According to LDA, a 2D sheet of carbon (-1% in-plane biaxial strain) has a work function Φ of 4.40 eV.

At the PBE level, a sheet of NbW3Se8 (on the lattice of NbW3S8) shows a work function Φ of 5.24 eV.

According to r2SCAN, a 2D sheet of GaSbSe3 has a work function Φ of 5.29 eV.

According to PBE, a 2D sheet of Ti2Si2S4TeSe3 (cell parameters taken from Sn2Si2S4TeSe3) (remark: doubtful: a control may not isolate what it is meant to, or may not be quite as described) has a work function Φ of 5.41 eV.

At the PW91 level, a 2D sheet of Zr2Sn2Te3Se5 shows a work function Φ of 5.67 eV.

According to revPBE, a sheet of HfZrNbSe6 (+1.5% biaxial strain in its plane) has a work function Φ of 5.05 eV.

At the PBEsol level, a 2D sheet of HfSeTe shows a work function Φ of 4.82 eV.

At the PBEsol level, a sheet of ReSeTe (remark: doubtful) shows a work function Φ of 3.54 eV.

At the PBEsol level, a sheet of GeBiGaTe4 (on the lattice of GeBiSbTe4) (remark: doubtful) shows a work function Φ of 4.55 eV.

At the PBEsol level, a 2D sheet of TaWS4 shows a work function Φ of 5.85 eV.

At the PBEsol level, a sheet of CuFeCl4 (+0.5% biaxial strain in its plane) shows a work function Φ of 6.12 eV.

According to MS2, a sheet of TaMoSeTe3 (+2% uniaxial strain in its plane, at right angles to a shortest lattice vector) (remark: doubtful) has a work function Φ of 5.14 eV.